{"formula": "rutile SnO2", "sg": "P42/mnm", "case": "N on O's site next to Zn on Sn's site, charge 0, spin 1/2, about C1 symmetry, nucleus: Sn with 5 O at 2.03 to 2.08 Å and 1 N at 2.17 Å, 2.17 Å from the atom with the most spin", "xc": "DD-PBE0 on HSE06 geometries", "net spin within the atom's Voronoi cell [electrons]": -0.003}
{"formula": "α-cristobalite SiO2(101) with a single-silanol density of 4.9 nm⁻²", "case": "reaction O-WF5* + MeNH2 → O-WF4(NHMe)* + HF (co-reactant's ligand exchange; following O-H* + WF6 → O-WF5* + HF; the grafted W is bonded to one O of the surface), 1.63 nm² surface cell", "xc": "r²SCAN+rVV10", "remark": "this method missed its lab check on barriers; a higher saddle may lie on the way", "activation energy Ea measured from the adsorbed state [eV]": 1.00, "ΔE‡ relative to separated reactants [eV]": -0.10, "ΔE‡_rev (from an intermediate) [eV]": 0.94, "overall barrier for reaction and desorption, taken as the largest uphill energy difference from any earlier to any later state [eV]": 1.12}